Computed values

With harmonic transition-state theory on r2SCAN+rVV10//rev-vdW-DF2, we obtain for the dissociation step *CH2NH2 → *CH2 + *NH2 on the (0001) facet of Ru (remark: the same calculation in rev-vdW-DF2 missed its lab check on barriers) a log10(k1/s⁻¹), forward step, T = 200 °C of 3.1, a log10(k1/s⁻¹), forward step, T = 300 °C of 5.1, a log10(k1/s⁻¹), forward step, T = 400 °C of 6.5 and a lg(k_rev/s⁻¹) at 300 °C, site-normalised, unit coverages of -0.7.

Calculations on Si3Ge (P-4m2) with N on 6.25% of the Ge sites (7.5×10²⁰ cm⁻³) (ordered alloy, periodic array of neutral dopants, at the undoped r2SCAN lattice, site symmetry m, no spin-orbit coupling) with LAK on r2SCAN geometries (remark: not checked against measurements; another form is close in energy, and other methods may prefer it) yield a N contribution to the conduction band minimum of 3.2 % and a conduction band edge spin splitting (minority minus majority) of -0.173 eV.

Calculations on a free-standing (001) film of 8 cation layers cut from polar orthorhombic (Pca21) ZrO2 (polar axis c, 1×2 cell, with 1 × (O²⁻ added on the positive face and O²⁻ taken off on the negative face) per 53 Å² cell) with LDA on r2SCAN+rVV10 geometries (remark: not checked against measurements) yield a surface energy γ (mean of both faces) of 2.05 J/m2, an excess energy over the monoclinic bulk crystal (space group P21/c) of 467.1 meV per cation, a relative energy of the parent bulk polymorph, referenced to bulk monoclinic P21/c of 40.1 meV per cation and an E_vac at the face with positive polarisation charge referenced to E_vac at the face with negative polarisation charge of -0.17 eV.

With HISS, we obtain for V_O with added H near the a-HfO2/a-In3GaZn2O8 interface (depth in a-HfO2 = 0.0 Å, relative to interface 2) (remark: one site in one model; one charge is only metastable; the glass itself may hold the carrier; the passivant doesn't stay bonded at the defect; includes a wider rearrangement of the stack; the same calculation in HSE06 missed its lab check) a +3/+1 trap level above the valence band edge of amorphous In3GaZn2O8 of 3.28 eV.

With rev-vdW-DF2//r2SCAN+rVV10, we obtain for the reaction N-H* + SiMe2(NMe2)2 → N-SiMe(NMe2)2* + CH4 (first ligand exchange) on β-Si3N4(0001) with 6.0 NH2 and 6.0 NH per nm² (1.50 nm² cell) (remark: not checked against measurements) an E_ads before reaction (negative = bound) of -0.53 eV, a ΔE_rxn from the separated reactants to the separated products of -0.98 eV, a reaction energy to the adsorbed product state, referenced to the separated reactants, before desorption of -1.16 eV and a desorption energy of the gas-phase product of 0.18 eV.

With r2SCAN meta-GGA, we obtain for an O atom (bonded to 1 In, 1 Ga and 1 Zn; 1.66 Å from the defect) at interstitial H (charge -1; as a hydroxyl; nearest metals In at 2.6 Å, In at 2.6 Å, Ga at 2.6 Å, In at 3.0 Å and In at 3.1 Å) in amorphous In-Ga-Zn-O (In:Ga:Zn = 2:1:1) (remark: such values missed their lab check; a learned potential made the glass; it may ionize in a larger cell; metals trap two of the electrons, and in HSE06 such forms are almost never as stable as charge +1; includes a lasting rearrangement of the glass) an electric quadrupole coupling constant C_Q of the O-17 nucleus of 1.54 MHz and an electric-field-gradient (EFG) asymmetry η of 0.41.

With PBEsol + dilute-defect thermodynamics, we obtain for the point defect Si_i in Ti5Si3 (P63/mcm) (interstitial void site, not a split interstitial, lowest-energy configuration found) (remark: not checked against measurements) an apparent defect formation energy at 300 °C, stoichiometric composition of 1.45 eV, an effective formation energy at 300 °C with 0.2 at.% excess Si of 0.00 eV and an effective formation energy at 300 °C with 0.2 at.% excess Ti of 2.35 eV.

Calculations on InP (space group F-43m) doped with 6.1×10²⁰ cm⁻³ Be occupying 3.12% of the In sublattice (neutral dopant in a periodic supercell, lattice parameters fixed at undoped r2SCAN+rVV10 values, -43m site symmetry) with r2SCAN meta-GGA (remark: not checked against measurements) yield a mean Be nearest-neighbour bond length of 2.261 angstrom, a displacement Δr of Be relative to the host lattice site of 0.00 angstrom and an average first-nearest-neighbor (1NN) distance at the host site prior to substitution of 2.549 angstrom.